the reaction Ti(N(CH3)2)CpN* + H* → TiCpN* + HN(CH3)2* on N/Ti-terminated TiN(100); harmonic transition-state theory on rev-vdW-DF2 (remark: this method missed its lab check on barriers; the saddle is only one stage's, and another may be higher; a lower minimum than the products' lies just after the saddle; DFT didn't follow the whole path); common logarithm of the rate constant of the back reaction in s⁻¹ per site, at 300 °C and unit coverages 7.9
amorphous HfO2 with 6.7 OH per nm², reaction Hf(NMe2)4 → HfC8H24N4(H)* (in which the surface's O-H bond parts, with what it took from the surface in brackets; Hf(NMe2)4 = tetrakis(dimethylamido)hafnium) at a full inhibitor layer of hexafluoroacetylacetone (enol) (bound by Hhfac + OH* → C5HO2F6* + H2O; 2.5 per nm²), less one molecule per cell,, 1.19 nm² cell, gas at 10 Pa; transition-state theory on r²SCAN+rVV10 (remark: not checked against measurements; one patch of a glass that a learned potential made; the reference layer relaxed to a lower form; with estimated vibrations); base-10 logarithm of the Arrhenius A factor for reaction from the adsorbed precursor state in s⁻¹ at 250 °C 9.9
Si(100)-(2×1) surface with every surface dimer terminated by one H per atom, etch step (*Si)2(*SiH)SiF + HF(g) → (*Si)2SiF2 + *SiH2 (HF breaking the Si-Si dimer bond; biaxially strained by -2%), surface unit cell of 1.14 nm²; RPBE//r²SCAN+rVV10 (remark: r2SCAN+rVV10 missed its lab check on barriers); forward activation barrier starting from the adsorbed reactant 1.49 eV; TS energy relative to separated reactants 1.44 eV; activation energy of the reverse reaction 2.32 eV
polar orthorhombic (Pca21) HfO2 with Al on 3.12% of the cation sites and Ta on 3.12% of the cation sites, stress-free, one quasi-random Hf30AlTaO64 cell, uniform polarization reversal with the polar and spacer layers swapping roles; r2SCAN (remark: not checked against measurements); switching barrier Eb 40.8 meV per formula unit; reaction energy of polarization switching, E_final − E_initial, without dopant rearrangement -2.0 meV per formula unit; half the switched polarization along c 49.4 μC/cm²
bixbyite In2O3, vacancy–magnesium complex (V_{In}–Mg_{In}), charge -1, spin 1/2, on the In site with 6 O at a mean 2.18 Å and the In site with 6 O at a mean 2.19 Å, about C1 symmetry, nucleus: In with 6 O at 2.09 to 2.49 Å, 3.33 Å from the atom with the most spin; HSE06; e²Qq/h of ¹¹⁵In 312 MHz; quadrupolar asymmetry parameter ηQ 0.28; local spin population from Voronoi analysis -0.001 electrons; l = 0 projected spin population in the atom's PAW sphere -0.001 electrons; p contribution to the site's PAW-sphere spin magnetisation -0.001 electrons; d-orbital spin population in the atom's PAW sphere 0.001 electrons
clean Co(0001), reaction AlMe2(OiPr) → AlCH3* + CH3* + C3H7O* (in which further bonds part too; AlMe2(OiPr) = isopropoxodimethylaluminium), 0.84 nm² surface unit cell; optB88-vdW//r²SCAN+rVV10 (remark: not checked against measurements; other bonds change too); energy change of reaction from isolated reactants to adsorbed products -1.66 eV
SiO* → O* + Si* on the Si-terminated C54-TiSi2(111) surface; optB88-vdW//rev-vdW-DF2 (remark: not checked against measurements; the surface itself rearranges); reaction energy at infinite separation of the adsorbed species -0.06 eV
gas-phase reaction PH2Me → PH + CH4; ωB97M-V//PBE0-D3(BJ) (remark: not checked against measurements); reaction enthalpy change, ΔH_rxn (298 K) 192.0 kJ mol⁻¹; G(products) − G(reactants) at 298 K and 1 bar 155 kJ mol⁻¹; G(products) − G(reactants) at 500 K and 1 bar 130 kJ mol⁻¹; G(products) − G(reactants) at 700 K and 1 bar 105 kJ mol⁻¹
gaseous Ir(CO)⁻, singlet, anion of: carbonyliridium; ωB97X-D3(BJ); ZPVE 0.218 eV
a single O adatom on monolayer WSe2; transition-state theory on PBEsol with r²SCAN+rVV10's prefactor (remark: the same calculation in r2SCAN+rVV10 missed its lab check on barriers; the saddle lies beneath the surface); per-path rate constant for hopping in the lowest-barrier direction at 25 °C 1.4e-23 s⁻¹; per-path rate constant for hopping in the lowest-barrier direction at 100 °C 2.5e-16 s⁻¹; per-path rate constant for hopping in the lowest-barrier direction at 250 °C 4.6e-08 s⁻¹; per-path rate constant for hopping in the lowest-barrier direction at 400 °C 0.0018 s⁻¹
gaseous Si(OMe)3(OAc), name: (acetato)trimethoxysilane; binary-encounter-Bethe (BEB) theory on Hartree-Fock orbitals with an ωB97M-V threshold (remark: not checked against measurements); electron-impact TICS at 100 eV 21.1 Å²; electron-impact TICS at 200 eV 17.7 Å²; electron-impact TICS at 500 eV 10.9 Å²; electron-impact TICS at 1000 eV 6.70 Å²
F-atom loss on electron ionization of gaseous GeF2Br2 (products: GeFBr2⁺ + F + 2 e⁻); CCSD(T)//ωB97X-D3(BJ) (remark: not checked against measurements); thermochemical threshold Eth(0 K) 13.68 eV
XeF2/hydroxylated anatase TiO2(001), terminal OH density 4.7 nm⁻², coverage 0.78 per nm², reacted: split into Xe (unbound) and 2 × F (on Ti), 2 Xe-F bonds opened; rev-vdW-DF2//r²SCAN+rVV10 (remark: not checked against measurements; the real surface's reconstruction is left out; other products may be lower); reactive chemisorption energy, gas-phase reference (negative = exothermic) -1.63 eV
amorphous InGaZnO4 of low density (4.75 g/cm³), O atom (bonded to 1 In, 1 Ga and 1 Zn at 1.82 to 2.13 Å), defect-free, quenched sample 7; r2SCAN (remark: such values missed their lab check; a learned potential made the glass); ¹⁷O NMR quadrupolar coupling parameter C_Q 5.14 MHz; ηQ 0.35
Al(acac)3 adsorbed on bare Cu(111), coverage 0.67 per nm², intact; r²SCAN+rVV10 (remark: this method missed its lab check); adsorption energy, defined as E(adsorbate/surface) − E(surface) − E(free adsorbate) -1.13 eV
WN (Pm-3m), nickel atom occupying a tungsten lattice site (Ni_{W}); PBEsol on r²SCAN geometries (remark: not checked against measurements); heat of solution of nickel (references: bulk Ni and bulk W) 2.58 eV